LiAgC2(11-20) surface (P-6m2), 7.5 Å film / r²SCAN / γ_surf: 0.33 J m⁻²
HfPdIn (P31m), Hg_In center, 1 in 9 / r²SCAN / near-Fermi-level density of states (DOS, window half-width ≈ 0.4 eV): 0.438 states/eV per atom
ordered Hf0.5Zr0.5GeAs (P4mm), P_As center (5-fold site), 1 in 8 / SCAN+rVV10 / near-Fermi-level density of states (DOS, window half-width ≈ 0.4 eV): 0.313 states/eV per atom
MnCo3(100) surface (I4/mmm), 8.6 Å film / HSEsol / near-Fermi-level density of states (DOS, window half-width ≈ 0.2 eV): 0.236 states/eV per atom / spin polarization near the Fermi level: 4.24 % / maximum site-projected spin moment: 4.096 Bohr magnetons